According to r2SCAN+rVV10, the SnS2 monolayer/Sn(101) interface has a rigid work of separation of 0.477 J/m², an interlayer distance of 2.615 Å, a contact work function of 4.344 eV and a vacuum level shift on adding the 2D layer of 0.791 eV. According to r2SCAN+rVV10, F-43m ZnTe(100) on P63mc AlN(10-10) has a work of separation of 0.84 J/m², a minimum atom–atom distance between film and substrate of 1.98 Å and an interface dipole (ID) of 0.42 eV.